{"compound": "monoclinic NiS₂O₇", "space_group": "P2₁/c, monoclinic", "system": "temperature: 300", "method": "Boltzmann equation in PET-OMat, on a structure that the potential relaxed and DFT didn't", "MLIP-BTE fraction of phonon thermal conductivity arising from intermode tunneling at 300 K [%]": 25.09, "four-phonon scattering fraction for heat-carrying phonons at 300 K (BTE, MLIP) [%]": 19.9, "Λ_50 at 300 K (phonon BTE, MLIP) [nm]": 12.4, "κ_L along a at 300 K (MLIP, BTE) [W/mK]": 1.89, "lattice thermal conductivity κ_b at 300 K from BTE calculations with an ML potential [W/mK]": 1.43, "lattice thermal conductivity along [001] at 300 K obtained by solving the BTE with MLIP force constants [W/mK]": 1.71}
{"compound": "tetragonal Li₂HgSnSe₄", "space_group": "I-4, tetragonal", "system": "temperature: 300", "method": "Boltzmann equation in PET-MAD, on a structure that the potential relaxed and DFT didn't", "MLIP-BTE fraction of phonon thermal conductivity arising from intermode tunneling at 300 K [%]": 3.19, "four-phonon scattering fraction for heat-carrying phonons at 300 K (BTE, MLIP) [%]": 21.1, "Λ_50 at 300 K (phonon BTE, MLIP) [nm]": 121.1, "κ_L along a at 300 K (MLIP, BTE) [W/mK]": 1.76, "lattice thermal conductivity κ_b at 300 K from BTE calculations with an ML potential [W/mK]": 1.76, "lattice thermal conductivity along [001] at 300 K obtained by solving the BTE with MLIP force constants [W/mK]": 1.57}
{"compound": "rhombohedral Ba₄NiO₆", "space_group": "R-3c, rhombohedral", "system": "temperature: 300", "method": "Boltzmann equation in PET-MAD, on a structure that the potential relaxed and DFT didn't", "MLIP-BTE fraction of phonon thermal conductivity arising from intermode tunneling at 300 K [%]": 14.40, "four-phonon scattering fraction for heat-carrying phonons at 300 K (BTE, MLIP) [%]": 6.0, "Λ_50 at 300 K (phonon BTE, MLIP) [nm]": 15.4, "κ_L along a at 300 K (MLIP, BTE) [W/mK]": 2.08, "lattice thermal conductivity κ_b at 300 K from BTE calculations with an ML potential [W/mK]": 2.08, "lattice thermal conductivity along [001] at 300 K obtained by solving the BTE with MLIP force constants [W/mK]": 2.26}
{"compound": "orthorhombic Li₂Ge₂O₅ (lithium digermanate)", "space_group": "Imm2, orthorhombic", "system": "temperature: 300", "method": "Boltzmann equation in PET-MAD, on a structure that the potential relaxed and DFT didn't", "MLIP-BTE fraction of phonon thermal conductivity arising from intermode tunneling at 300 K [%]": 0.78, "four-phonon scattering fraction for heat-carrying phonons at 300 K (BTE, MLIP) [%]": 6.3, "Λ_50 at 300 K (phonon BTE, MLIP) [nm]": 55.2, "κ_L along a at 300 K (MLIP, BTE) [W/mK]": 52.78, "lattice thermal conductivity κ_b at 300 K from BTE calculations with an ML potential [W/mK]": 11.88, "lattice thermal conductivity along [001] at 300 K obtained by solving the BTE with MLIP force constants [W/mK]": 7.80}
{"compound": "tetragonal MgBeSe₂", "space_group": "I-42d, tetragonal", "system": "temperature: 300", "method": "Boltzmann equation in PET-MAD, on a structure that the potential relaxed and DFT didn't", "MLIP-BTE fraction of phonon thermal conductivity arising from intermode tunneling at 300 K [%]": 0.79, "four-phonon scattering fraction for heat-carrying phonons at 300 K (BTE, MLIP) [%]": 7.5, "Λ_50 at 300 K (phonon BTE, MLIP) [nm]": 119.6, "κ_L along a at 300 K (MLIP, BTE) [W/mK]": 21.19, "lattice thermal conductivity κ_b at 300 K from BTE calculations with an ML potential [W/mK]": 21.19, "lattice thermal conductivity along [001] at 300 K obtained by solving the BTE with MLIP force constants [W/mK]": 18.47}
{"compound": "tetragonal ordered BeTe₀.₅S₀.₅", "space_group": "I-42d, tetragonal", "system": "temperature: 300", "method": "Boltzmann equation in PET-MAD, on a structure that the potential relaxed and DFT didn't", "MLIP-BTE fraction of phonon thermal conductivity arising from intermode tunneling at 300 K [%]": 0.00, "four-phonon scattering fraction for heat-carrying phonons at 300 K (BTE, MLIP) [%]": 4.0, "Λ_50 at 300 K (phonon BTE, MLIP) [nm]": 312.9, "κ_L along a at 300 K (MLIP, BTE) [W/mK]": 31.40, "lattice thermal conductivity κ_b at 300 K from BTE calculations with an ML potential [W/mK]": 31.40, "lattice thermal conductivity along [001] at 300 K obtained by solving the BTE with MLIP force constants [W/mK]": 30.22}
{"compound": "trigonal CaHf₂CoNiBiSb₂", "space_group": "P3m1, trigonal", "system": "temperature: 300", "method": "Boltzmann equation in PET-MAD, on a structure that the potential relaxed and DFT didn't", "MLIP-BTE fraction of phonon thermal conductivity arising from intermode tunneling at 300 K [%]": 6.00, "four-phonon scattering fraction for heat-carrying phonons at 300 K (BTE, MLIP) [%]": 7.0, "Λ_50 at 300 K (phonon BTE, MLIP) [nm]": 19.4, "κ_L along a at 300 K (MLIP, BTE) [W/mK]": 2.90, "lattice thermal conductivity κ_b at 300 K from BTE calculations with an ML potential [W/mK]": 2.90, "lattice thermal conductivity along [001] at 300 K obtained by solving the BTE with MLIP force constants [W/mK]": 0.83}
{"compound": "tetragonal Ag₂MgSnTe₄", "space_group": "I-42m, tetragonal", "system": "temperature: 300", "method": "Boltzmann equation in PET-MAD, on a structure that the potential relaxed and DFT didn't", "MLIP-BTE fraction of phonon thermal conductivity arising from intermode tunneling at 300 K [%]": 5.07, "four-phonon scattering fraction for heat-carrying phonons at 300 K (BTE, MLIP) [%]": 26.2, "Λ_50 at 300 K (phonon BTE, MLIP) [nm]": 54.7, "κ_L along a at 300 K (MLIP, BTE) [W/mK]": 1.59, "lattice thermal conductivity κ_b at 300 K from BTE calculations with an ML potential [W/mK]": 1.59, "lattice thermal conductivity along [001] at 300 K obtained by solving the BTE with MLIP force constants [W/mK]": 1.38}
{"compound": "monoclinic Mg₄HfS₆", "space_group": "C2/m, monoclinic", "system": "temperature: 300", "method": "Boltzmann equation in PET-MAD, on a structure that the potential relaxed and DFT didn't", "MLIP-BTE fraction of phonon thermal conductivity arising from intermode tunneling at 300 K [%]": 13.00, "four-phonon scattering fraction for heat-carrying phonons at 300 K (BTE, MLIP) [%]": 6.0, "Λ_50 at 300 K (phonon BTE, MLIP) [nm]": 29.8, "κ_L along a at 300 K (MLIP, BTE) [W/mK]": 2.76, "lattice thermal conductivity κ_b at 300 K from BTE calculations with an ML potential [W/mK]": 3.42, "lattice thermal conductivity along [001] at 300 K obtained by solving the BTE with MLIP force constants [W/mK]": 2.94}
{"compound": "monoclinic PbCu₂O₂", "space_group": "C2/c, monoclinic", "system": "temperature: 300", "method": "Boltzmann equation in PET-OMat, on a structure that the potential relaxed and DFT didn't", "MLIP-BTE fraction of phonon thermal conductivity arising from intermode tunneling at 300 K [%]": 6.59, "four-phonon scattering fraction for heat-carrying phonons at 300 K (BTE, MLIP) [%]": 21.5, "Λ_50 at 300 K (phonon BTE, MLIP) [nm]": 17.7, "κ_L along a at 300 K (MLIP, BTE) [W/mK]": 2.15, "lattice thermal conductivity κ_b at 300 K from BTE calculations with an ML potential [W/mK]": 2.18, "lattice thermal conductivity along [001] at 300 K obtained by solving the BTE with MLIP force constants [W/mK]": 2.22}
{"compound": "GaAlO3", "space_group": "R-3", "system": "temperature: 300", "method": "Boltzmann equation in PET-MAD, on a structure that the potential relaxed and DFT didn't", "MLIP-BTE fraction of phonon thermal conductivity arising from intermode tunneling at 300 K [%]": 3.16, "four-phonon scattering fraction for heat-carrying phonons at 300 K (BTE, MLIP) [%]": 4.5, "Λ_50 at 300 K (phonon BTE, MLIP) [nm]": 50.8, "κ_L along a at 300 K (MLIP, BTE) [W/mK]": 14.18, "lattice thermal conductivity κ_b at 300 K from BTE calculations with an ML potential [W/mK]": 14.18, "lattice thermal conductivity along [001] at 300 K obtained by solving the BTE with MLIP force constants [W/mK]": 16.64}
{"compound": "tetragonal ordered Mg₀.₂Zn₀.₈S", "space_group": "I-4, tetragonal", "system": "temperature: 300", "method": "Boltzmann equation in PET-MAD, on a structure that the potential relaxed and DFT didn't", "MLIP-BTE fraction of phonon thermal conductivity arising from intermode tunneling at 300 K [%]": 0.72, "four-phonon scattering fraction for heat-carrying phonons at 300 K (BTE, MLIP) [%]": 12.1, "Λ_50 at 300 K (phonon BTE, MLIP) [nm]": 361.3, "κ_L along a at 300 K (MLIP, BTE) [W/mK]": 23.09, "lattice thermal conductivity κ_b at 300 K from BTE calculations with an ML potential [W/mK]": 23.09, "lattice thermal conductivity along [001] at 300 K obtained by solving the BTE with MLIP force constants [W/mK]": 21.02}
{"compound": "Sr3TeO6", "space_group": "I41/a", "system": "temperature: 300", "method": "Boltzmann equation in PET-MAD, on a structure that the potential relaxed and DFT didn't", "MLIP-BTE fraction of phonon thermal conductivity arising from intermode tunneling at 300 K [%]": 72.51, "four-phonon scattering fraction for heat-carrying phonons at 300 K (BTE, MLIP) [%]": 11.3, "Λ_50 at 300 K (phonon BTE, MLIP) [nm]": 1.2, "κ_L along a at 300 K (MLIP, BTE) [W/mK]": 0.77, "lattice thermal conductivity κ_b at 300 K from BTE calculations with an ML potential [W/mK]": 0.59, "lattice thermal conductivity along [001] at 300 K obtained by solving the BTE with MLIP force constants [W/mK]": 0.79}
{"compound": "Na2MgSi", "space_group": "P63/mmc", "system": "temperature: 300", "method": "Boltzmann equation in PET-MAD, on a structure that the potential relaxed and DFT didn't", "MLIP-BTE fraction of phonon thermal conductivity arising from intermode tunneling at 300 K [%]": 6.22, "four-phonon scattering fraction for heat-carrying phonons at 300 K (BTE, MLIP) [%]": 8.8, "Λ_50 at 300 K (phonon BTE, MLIP) [nm]": 19.9, "κ_L along a at 300 K (MLIP, BTE) [W/mK]": 4.21, "lattice thermal conductivity κ_b at 300 K from BTE calculations with an ML potential [W/mK]": 4.21, "lattice thermal conductivity along [001] at 300 K obtained by solving the BTE with MLIP force constants [W/mK]": 3.14}
{"compound": "orthorhombic HgP₂", "space_group": "Pna2₁, orthorhombic", "system": "temperature: 300", "method": "Boltzmann equation in PET-MAD, on a structure that the potential relaxed and DFT didn't", "MLIP-BTE fraction of phonon thermal conductivity arising from intermode tunneling at 300 K [%]": 5.13, "four-phonon scattering fraction for heat-carrying phonons at 300 K (BTE, MLIP) [%]": 13.8, "Λ_50 at 300 K (phonon BTE, MLIP) [nm]": 42.6, "κ_L along a at 300 K (MLIP, BTE) [W/mK]": 1.24, "lattice thermal conductivity κ_b at 300 K from BTE calculations with an ML potential [W/mK]": 1.09, "lattice thermal conductivity along [001] at 300 K obtained by solving the BTE with MLIP force constants [W/mK]": 1.56}
{"compound": "tetragonal Zr₂Nb₃Co₄CuSn₅", "space_group": "I-4m2, tetragonal", "system": "temperature: 300", "method": "Boltzmann equation in PET-MAD, on a structure that the potential relaxed and DFT didn't", "MLIP-BTE fraction of phonon thermal conductivity arising from intermode tunneling at 300 K [%]": 2.49, "four-phonon scattering fraction for heat-carrying phonons at 300 K (BTE, MLIP) [%]": 3.5, "Λ_50 at 300 K (phonon BTE, MLIP) [nm]": 37.3, "κ_L along a at 300 K (MLIP, BTE) [W/mK]": 14.36, "lattice thermal conductivity κ_b at 300 K from BTE calculations with an ML potential [W/mK]": 14.36, "lattice thermal conductivity along [001] at 300 K obtained by solving the BTE with MLIP force constants [W/mK]": 6.91}